Relaxed structures from a DFT study of O at the Σ5 (210)[001] symmetric tilt grain boundary in fcc Al

They can include metastable forms and reference structures, such as a clean host or a free molecule. Learned potentials proposed many of the starting structures, and made any amorphous part.

A slab (Al159O), relaxed in r2SCAN with the first 25 atoms held:
160
Lattice="9.9866 4.4662 0 0 8.9323 0 0 0 40.95" pbc="T T F"
Al 3.992 1.818 18.054
Al 1.994 6.284 18.054
Al 5.989 6.284 18.054
Al 9.984 6.283 18.054
Al 7.986 10.75 18.054
Al 1.994 3.62 18.771
Al 5.989 3.62 18.771
Al 3.992 8.086 18.771
Al 7.986 8.086 18.771
Al 9.984 12.552 18.771
Al 1.994 0.985 20.053
Al 3.992 5.451 20.053
Al 7.986 5.451 20.053
Al 5.989 9.917 20.053
Al 9.984 9.917 20.053
Al 1.994 3.634 21.32
Al 5.989 3.634 21.32
Al 3.992 8.1 21.32
Al 7.986 8.1 21.32
Al 9.984 12.566 21.32
Al 3.992 1.835 22.014
Al 1.994 6.3 22.014
Al 5.989 6.3 22.014
Al 9.984 6.3 22.014
Al 7.986 10.767 22.014
Al 0 0.95 6.481
Al 1.996 5.42 6.483
Al 5.992 5.418 6.477
Al 3.992 9.882 6.481
Al 7.987 9.884 6.478
Al 1.999 2.744 7.16
Al 5.994 2.745 7.157
Al 0.002 7.211 7.156
Al 3.998 7.21 7.159
Al 7.992 7.211 7.156
Al 3.994 4.499 8.165
Al 7.987 4.499 8.163
Al 1.996 8.963 8.165
Al 5.991 8.964 8.163
Al 9.984 8.965 8.163
Al 3.993 1.83 9.06
Al 1.996 6.296 9.061
Al 5.991 6.297 9.059
Al 9.984 6.298 9.06
Al 7.988 10.764 9.057
Al 1.996 3.57 9.947
Al 5.99 3.57 9.945
Al 3.993 8.036 9.947
Al 7.986 8.036 9.945
Al 9.984 12.502 9.945
Al -0.001 5.353 10.845
Al 3.995 5.352 10.845
Al 7.988 5.353 10.843
Al 1.997 9.817 10.846
Al 5.993 9.817 10.844
Al 0 2.673 11.734
Al 3.996 2.674 11.736
Al 1.998 7.14 11.737
Al 5.992 7.14 11.735
Al 7.989 11.607 11.734
Al 1.996 4.465 12.634
Al 5.99 4.465 12.633
Al 9.985 4.465 12.633
Al 3.993 8.93 12.634
Al 7.988 8.931 12.632
Al 1.992 1.795 13.539
Al 3.99 6.262 13.538
Al 7.985 6.262 13.536
Al 5.988 10.728 13.538
Al 9.982 10.728 13.537
Al 3.991 3.597 14.439
Al 7.986 3.597 14.437
Al 1.993 8.062 14.438
Al 5.989 8.062 14.437
Al 9.983 8.062 14.436
Al 1.994 5.391 15.329
Al 5.989 5.391 15.329
Al 9.983 5.392 15.328
Al 3.991 9.856 15.328
Al 7.986 9.857 15.328
Al 1.995 2.699 16.189
Al 5.99 2.699 16.187
Al 3.991 7.163 16.186
Al 7.987 7.164 16.186
Al 9.984 11.631 16.186
Al 3.992 4.518 17.132
Al 7.986 4.516 17.13
Al 1.993 8.982 17.129
Al 5.988 8.982 17.126
Al 9.983 8.982 17.128
Al 3.993 4.532 22.955
Al 7.986 4.534 22.957
Al 1.992 9.001 22.958
Al 5.988 8.998 22.957
Al 9.983 8.998 22.959
Al 1.995 2.713 23.897
Al 5.984 2.714 23.894
Al 3.994 7.18 23.896
Al 7.986 7.176 23.9
Al 9.982 11.646 23.897
Al 7.985 9.876 24.749
Al 1.989 5.411 24.751
Al 5.985 5.407 24.752
Al 9.98 5.409 24.756
Al 3.986 9.871 24.752
Al 7.986 3.619 25.645
Al 1.988 8.086 25.645
Al 5.99 8.082 25.65
Al 3.984 3.618 25.655
Al 9.982 8.083 25.657
Al 3.99 6.278 26.544
Al 5.991 10.744 26.543
Al 1.992 1.814 26.552
Al 7.988 6.282 26.551
Al 9.982 10.743 26.553
Al 5.992 4.49 27.433
Al 9.983 4.492 27.444
Al 3.983 8.953 27.437
Al 1.989 4.482 27.456
Al 7.989 8.949 27.462
Al 3.994 2.692 28.344
Al 1.986 7.163 28.33
Al 5.981 7.164 28.341
Al 7.992 11.628 28.333
Al 9.985 7.161 28.358
Al 1.994 0.901 29.24
Al 4.012 5.371 29.225
Al 7.981 5.363 29.24
Al 5.961 9.838 29.226
Al 9.981 9.826 29.248
Al 2.003 3.575 30.147
Al 6.001 3.571 30.122
Al 3.968 8.036 30.123
Al 9.979 12.512 30.145
Al 7.973 8.04 30.157
Al 3.936 1.793 31.042
Al 1.985 6.267 30.995
Al 6.033 6.261 31.05
Al 9.981 6.271 31.008
Al 7.982 10.737 30.997
Al 4.005 4.502 31.859
Al 5.962 8.969 31.861
Al 9.975 8.967 31.942
Al 8.023 4.535 31.97
Al 1.948 8.995 31.962
Al 5.926 2.693 32.758
Al 4.04 7.163 32.76
Al 9.975 11.607 32.818
Al 1.481 2.58 33.308
Al 8.479 7.043 33.296
Al 2.025 5.343 33.635
Al 7.932 9.812 33.638
Al 6.038 5.413 33.774
Al 3.924 9.88 33.763
O 9.972 6.515 34.302
Al 3.913 3.579 34.403
Al 6.049 8.048 34.411
Al 2.156 7.89 34.519
Al 7.797 12.355 34.535
Al 9.967 4.767 34.651

A slab (Al160O), relaxed in r2SCAN with the first 25 atoms held:
161
Lattice="9.9866 4.4662 0 0 8.9323 0 0 0 40.95" pbc="T T F"
Al 3.992 1.818 18.054
Al 1.994 6.284 18.054
Al 5.989 6.284 18.054
Al 9.984 6.283 18.054
Al 7.986 10.75 18.054
Al 1.994 3.62 18.771
Al 5.989 3.62 18.771
Al 3.992 8.086 18.771
Al 7.986 8.086 18.771
Al 9.984 12.552 18.771
Al 1.994 0.985 20.053
Al 3.992 5.451 20.053
Al 7.986 5.451 20.053
Al 5.989 9.917 20.053
Al 9.984 9.917 20.053
Al 1.994 3.634 21.32
Al 5.989 3.634 21.32
Al 3.992 8.1 21.32
Al 7.986 8.1 21.32
Al 9.984 12.566 21.32
Al 3.992 1.835 22.014
Al 1.994 6.3 22.014
Al 5.989 6.3 22.014
Al 9.984 6.3 22.014
Al 7.986 10.767 22.014
Al 0.005 0.953 6.476
Al 2.001 5.419 6.478
Al 5.996 5.421 6.476
Al 3.998 9.884 6.474
Al 7.991 9.885 6.475
Al 2.004 2.746 7.155
Al 5.998 2.746 7.154
Al 0.007 7.213 7.155
Al 4.001 7.213 7.152
Al 7.996 7.212 7.154
Al 0.002 4.5 8.161
Al 3.998 4.5 8.16
Al 7.992 4.5 8.16
Al 2 8.966 8.161
Al 5.994 8.966 8.161
Al 0.002 1.832 9.056
Al 3.996 1.832 9.055
Al 2 6.299 9.056
Al 5.994 6.298 9.056
Al 7.991 10.765 9.055
Al 1.998 3.571 9.942
Al 5.993 3.571 9.943
Al 0.001 8.038 9.943
Al 3.995 8.037 9.943
Al 7.99 8.037 9.943
Al 0.003 5.353 10.842
Al 3.998 5.353 10.842
Al 7.992 5.353 10.841
Al 2 9.819 10.841
Al 5.995 9.819 10.841
Al 0.003 2.675 11.733
Al 3.997 2.674 11.731
Al 1.999 7.141 11.733
Al 5.994 7.141 11.733
Al 7.992 11.607 11.732
Al 0.001 0 12.631
Al 1.998 4.465 12.631
Al 5.991 4.466 12.632
Al 3.994 8.931 12.63
Al 7.989 8.932 12.631
Al 1.994 1.796 13.536
Al 3.991 6.263 13.536
Al 7.986 6.263 13.536
Al 5.989 10.728 13.536
Al 9.984 10.73 13.537
Al 3.992 3.596 14.436
Al 7.987 3.597 14.435
Al 1.994 8.064 14.435
Al 5.989 8.063 14.436
Al 9.984 8.062 14.437
Al 1.994 5.39 15.327
Al 5.989 5.392 15.327
Al 9.984 5.391 15.327
Al 3.991 9.857 15.326
Al 7.986 9.857 15.327
Al 1.995 2.699 16.186
Al 5.991 2.698 16.187
Al 3.993 7.164 16.185
Al 7.987 7.164 16.185
Al 9.985 11.63 16.186
Al 3.991 4.516 17.129
Al 7.986 4.517 17.129
Al 1.995 8.982 17.128
Al 5.989 8.981 17.128
Al 9.983 8.982 17.129
Al 3.991 4.534 22.954
Al 7.986 4.533 22.959
Al 1.995 8.999 22.954
Al 5.99 9 22.956
Al 9.982 9.001 22.955
Al 1.994 2.713 23.894
Al 5.989 2.716 23.895
Al 3.993 7.178 23.894
Al 7.985 7.18 23.893
Al 9.982 11.648 23.897
Al 1.991 5.413 24.752
Al 5.983 5.41 24.754
Al 9.976 5.408 24.752
Al 3.99 9.873 24.753
Al 7.981 9.875 24.757
Al 1.992 8.088 25.639
Al 3.989 3.622 25.65
Al 7.981 3.618 25.656
Al 5.987 8.087 25.656
Al 9.981 8.089 25.65
Al 1.995 1.816 26.541
Al 7.981 6.286 26.545
Al 5.993 10.75 26.543
Al 3.995 6.289 26.551
Al 9.98 10.755 26.551
Al 1.993 4.505 27.428
Al 5.985 4.494 27.444
Al 9.974 4.495 27.443
Al 3.995 8.96 27.441
Al 7.985 8.962 27.446
Al 3.994 2.703 28.33
Al 1.992 7.172 28.334
Al 9.979 7.173 28.332
Al 5.992 7.168 28.363
Al 7.978 11.632 28.367
Al 1.992 0.907 29.217
Al 7.971 5.384 29.236
Al 6 9.85 29.234
Al 4.003 5.376 29.252
Al 9.969 9.844 29.25
Al 1.994 3.604 30.06
Al 5.992 3.596 30.146
Al 4.007 8.06 30.134
Al 7.981 8.06 30.146
Al 9.966 12.528 30.135
Al 4.025 1.804 31.002
Al 1.99 6.286 30.998
Al 9.943 6.27 31.002
Al 5.976 6.272 31.089
Al 7.993 10.74 31.096
Al 7.956 4.542 31.932
Al 1.99 8.981 31.877
Al 6.014 9.005 31.931
Al 0.019 4.543 31.962
Al 3.96 4.54 31.959
Al 1.989 2.658 32.578
Al 7.981 7.189 32.848
Al 4.011 7.275 32.832
Al 9.959 11.739 32.834
Al 5.99 2.719 32.853
Al 9.965 5.516 33.838
Al 1.993 5.757 33.766
Al 4.001 9.982 33.833
Al 5.835 5.38 33.931
Al 8.133 9.845 33.93
Al 0.355 3.665 34.546
Al 3.624 3.659 34.542
Al 7.955 3.658 34.515
Al 6.017 8.123 34.51
Al 1.993 8.3 34.511
O 1.993 4.451 35.041

A slab (Al160O), relaxed in r2SCAN with the first 25 atoms held:
161
Lattice="9.9866 4.4662 0 0 8.9323 0 0 0 40.95" pbc="T T F"
Al 3.992 1.818 18.054
Al 1.994 6.284 18.054
Al 5.989 6.284 18.054
Al 9.984 6.283 18.054
Al 7.986 10.75 18.054
Al 1.994 3.62 18.771
Al 5.989 3.62 18.771
Al 3.992 8.086 18.771
Al 7.986 8.086 18.771
Al 9.984 12.552 18.771
Al 1.994 0.985 20.053
Al 3.992 5.451 20.053
Al 7.986 5.451 20.053
Al 5.989 9.917 20.053
Al 9.984 9.917 20.053
Al 1.994 3.634 21.32
Al 5.989 3.634 21.32
Al 3.992 8.1 21.32
Al 7.986 8.1 21.32
Al 9.984 12.566 21.32
Al 3.992 1.835 22.014
Al 1.994 6.3 22.014
Al 5.989 6.3 22.014
Al 9.984 6.3 22.014
Al 7.986 10.767 22.014
Al 7.983 10.194 6.426
Al 0.074 0.875 6.483
Al 2.087 5.401 6.484
Al 5.943 5.402 6.458
O 8.718 8.55 6.522
Al 3.985 9.853 6.485
Al 5.915 2.747 7.143
Al 7.952 7.032 7.118
Al 2.035 2.727 7.177
Al 0.075 7.213 7.213
Al 4 7.217 7.175
Al 9.925 8.916 7.939
Al 7.978 4.446 8.158
Al 3.999 4.503 8.206
Al 2.016 8.952 8.202
Al 5.957 8.988 8.225
Al 9.984 6.294 9.041
Al 3.986 1.834 9.072
Al 1.99 6.27 9.072
Al 5.993 6.284 9.054
Al 7.998 10.755 9.096
Al 1.975 3.574 9.937
Al 8.006 8.035 9.91
Al 5.984 3.562 9.969
Al 0.003 8.041 9.964
Al 3.989 8.017 9.961
Al 0.011 5.339 10.822
Al 7.987 5.352 10.834
Al 3.995 5.349 10.865
Al 2 9.817 10.855
Al 5.985 9.82 10.869
Al 3.983 2.678 11.746
Al 5.995 7.14 11.727
Al 9.985 7.141 11.725
Al 7.993 11.606 11.742
Al 2 7.133 11.751
Al 1.994 4.46 12.641
Al 5.995 4.466 12.638
Al 9.982 4.464 12.635
Al 3.989 8.932 12.637
Al 7.995 8.931 12.62
Al 1.99 1.794 13.538
Al 3.995 6.263 13.547
Al 7.985 6.264 13.53
Al 5.991 10.731 13.543
Al 9.978 10.721 13.528
Al 3.992 3.595 14.437
Al 7.986 3.597 14.44
Al 1.99 8.058 14.438
Al 5.99 8.065 14.437
Al 9.985 8.062 14.433
Al 1.992 5.387 15.325
Al 5.991 5.392 15.332
Al 9.981 5.393 15.33
Al 3.989 9.855 15.331
Al 7.988 9.855 15.33
Al 1.997 2.697 16.187
Al 5.985 2.699 16.193
Al 3.99 7.165 16.189
Al 7.986 7.167 16.187
Al 9.986 11.63 16.188
Al -0.001 4.517 17.13
Al 3.989 4.519 17.128
Al 7.985 4.517 17.127
Al 1.995 8.98 17.131
Al 5.987 8.982 17.13
Al 3.992 4.532 22.958
Al 7.986 4.533 22.955
Al 1.995 9 22.956
Al 5.989 8.999 22.956
Al 9.983 8.999 22.953
Al 1.994 2.712 23.894
Al 5.99 2.711 23.894
Al 3.992 7.177 23.892
Al 7.987 7.177 23.893
Al 9.984 11.644 23.893
Al 1.99 5.406 24.753
Al 5.986 5.407 24.753
Al 9.98 5.407 24.752
Al 3.987 9.873 24.753
Al 7.982 9.873 24.752
Al 3.991 3.616 25.65
Al 7.985 3.616 25.65
Al 1.994 8.083 25.649
Al 5.988 8.082 25.649
Al 9.982 8.082 25.649
Al 1.996 1.813 26.544
Al 3.993 6.279 26.544
Al 7.989 6.279 26.545
Al 5.992 10.745 26.545
Al 9.986 10.745 26.543
Al 1.993 4.486 27.438
Al 5.988 4.487 27.437
Al 9.982 4.487 27.437
Al 3.99 8.952 27.436
Al 7.985 8.953 27.438
Al 3.992 2.692 28.341
Al 1.994 7.157 28.34
Al 5.989 7.158 28.341
Al 9.984 7.158 28.341
Al 7.986 11.624 28.341
Al 1.993 0.896 29.233
Al 3.99 5.363 29.232
Al 7.986 5.364 29.234
Al 5.989 9.829 29.233
Al 9.982 9.829 29.234
Al 1.993 3.575 30.128
Al 5.989 3.576 30.128
Al 3.992 8.041 30.126
Al 7.986 8.042 30.128
Al 9.982 12.508 30.129
Al 3.989 1.793 31.024
Al 1.99 6.26 31.026
Al 5.986 6.26 31.026
Al 9.979 6.26 31.026
Al 7.982 10.726 31.027
Al 3.987 4.521 31.912
Al 7.982 4.521 31.915
Al 1.989 8.986 31.912
Al 5.985 8.988 31.913
Al 9.978 8.987 31.913
Al 1.989 2.724 32.805
Al 5.985 2.725 32.806
Al 3.987 7.19 32.804
Al 7.981 7.191 32.807
Al 9.977 11.657 32.807
Al 1.989 5.435 33.812
Al 5.984 5.435 33.813
Al 9.977 5.435 33.813
Al 3.986 9.9 33.809
Al 7.98 9.903 33.814
Al 3.989 3.639 34.49
Al 7.984 3.64 34.496
Al 1.991 8.104 34.491
Al 5.986 8.105 34.492
Al 9.981 8.105 34.492

A slab (Al159O), relaxed in r2SCAN with the first 25 atoms held:
160
Lattice="9.9866 4.4662 0 0 8.9323 0 0 0 40.95" pbc="T T F"
Al 3.992 1.818 18.054
Al 1.994 6.284 18.054
Al 5.989 6.284 18.054
Al 9.984 6.283 18.054
Al 7.986 10.75 18.054
Al 1.994 3.62 18.771
Al 5.989 3.62 18.771
Al 3.992 8.086 18.771
Al 7.986 8.086 18.771
Al 9.984 12.552 18.771
Al 1.994 0.985 20.053
Al 3.992 5.451 20.053
Al 7.986 5.451 20.053
Al 5.989 9.917 20.053
Al 9.984 9.917 20.053
Al 1.994 3.634 21.32
Al 5.989 3.634 21.32
Al 3.992 8.1 21.32
Al 7.986 8.1 21.32
Al 9.984 12.566 21.32
Al 3.992 1.835 22.014
Al 1.994 6.3 22.014
Al 5.989 6.3 22.014
Al 9.984 6.3 22.014
Al 7.986 10.767 22.014
Al 2.038 5.356 6.513
Al 5.998 5.431 6.491
Al 4.203 9.866 6.48
Al 7.944 9.85 6.489
Al 2.241 2.745 7.133
Al 6.062 2.781 7.189
Al 4.005 7.209 7.158
Al 9.966 11.524 7.233
Al 7.87 7.243 7.275
O 1.059 1.414 7.455
Al 2.009 8.907 8.041
Al 7.999 4.497 8.136
Al 0.007 4.499 8.197
Al 4.052 4.517 8.224
Al 6 8.965 8.244
Al 9.954 6.283 8.875
Al 4.046 1.827 9.078
Al 2.021 6.284 9.08
Al 5.967 6.301 9.107
Al 7.989 10.742 9.093
Al 1.996 3.58 9.944
Al 3.98 8.04 9.946
Al 0.016 8.065 9.922
Al 6.018 3.578 9.971
Al 7.999 8.041 9.996
Al 7.994 5.355 10.837
Al 1.991 9.819 10.799
Al 3.997 5.343 10.873
Al 0.007 5.365 10.863
Al 5.993 9.819 10.879
Al 0.003 2.661 11.697
Al 3.999 2.67 11.748
Al 2.002 7.146 11.75
Al 7.997 11.612 11.736
Al 5.981 7.142 11.767
Al 0.001 0.006 12.624
Al 1.991 4.459 12.635
Al 5.996 4.466 12.636
Al 3.993 8.928 12.636
Al 7.994 8.93 12.658
Al 1.991 1.794 13.526
Al -0.001 6.267 13.539
Al 3.988 6.261 13.543
Al 7.988 6.264 13.534
Al 5.99 10.73 13.548
Al 3.992 3.596 14.439
Al 7.988 3.599 14.438
Al 1.995 8.065 14.437
Al 5.985 8.065 14.442
Al 9.986 8.056 14.423
Al 0.001 0.925 15.329
Al 1.993 5.389 15.332
Al 5.992 5.391 15.332
Al 3.989 9.857 15.33
Al 7.991 9.856 15.336
Al 1.996 2.695 16.187
Al 5.99 2.698 16.195
Al 0.001 7.168 16.189
Al 3.992 7.162 16.19
Al 7.991 7.165 16.186
Al 0 4.515 17.123
Al 3.992 4.514 17.136
Al 7.988 4.516 17.134
Al 1.997 8.982 17.132
Al 5.988 8.981 17.127
Al 3.991 4.533 22.956
Al 7.986 4.533 22.956
Al 1.995 8.998 22.954
Al 5.99 8.998 22.956
Al 9.983 8.998 22.956
Al 1.994 2.71 23.892
Al 5.988 2.71 23.892
Al 3.99 7.177 23.894
Al 7.987 7.176 23.893
Al 9.984 11.644 23.893
Al 1.989 5.405 24.752
Al 5.984 5.406 24.752
Al 9.979 5.406 24.752
Al 3.986 9.873 24.752
Al 7.981 9.872 24.753
Al 3.989 3.615 25.649
Al 7.983 3.615 25.649
Al 1.991 8.08 25.649
Al 5.986 8.081 25.649
Al 9.981 8.08 25.65
Al 1.995 1.811 26.542
Al 3.993 6.278 26.543
Al 7.987 6.277 26.543
Al 5.989 10.744 26.542
Al 9.984 10.743 26.543
Al 1.992 4.484 27.435
Al 5.986 4.484 27.437
Al 9.98 4.485 27.436
Al 3.989 8.951 27.436
Al 7.983 8.951 27.436
Al 3.99 2.69 28.339
Al 1.993 7.156 28.34
Al 5.988 7.155 28.34
Al 9.982 7.155 28.34
Al 7.984 11.621 28.34
Al 1.991 0.895 29.231
Al 3.988 5.361 29.232
Al 7.984 5.361 29.232
Al 5.986 9.827 29.232
Al 9.981 9.827 29.232
Al 1.992 3.572 30.127
Al 5.987 3.573 30.126
Al 3.989 8.038 30.128
Al 7.985 8.04 30.126
Al 9.981 12.506 30.127
Al 3.986 1.792 31.024
Al 1.989 6.257 31.025
Al 5.984 6.256 31.024
Al 9.979 6.258 31.026
Al 7.981 10.723 31.026
Al 3.985 4.518 31.912
Al 7.979 4.518 31.912
Al 1.987 8.984 31.913
Al 5.982 8.985 31.911
Al 9.977 8.985 31.912
Al 1.987 2.722 32.805
Al 5.982 2.721 32.803
Al 3.985 7.188 32.805
Al 7.979 7.188 32.804
Al 9.975 11.654 32.806
Al 1.987 5.432 33.81
Al 5.981 5.432 33.812
Al 9.976 5.433 33.812
Al 3.984 9.899 33.81
Al 7.98 9.899 33.813
Al 3.988 3.635 34.491
Al 7.979 3.636 34.491
Al 1.989 8.102 34.491
Al 5.984 8.102 34.489
Al 9.979 8.102 34.492
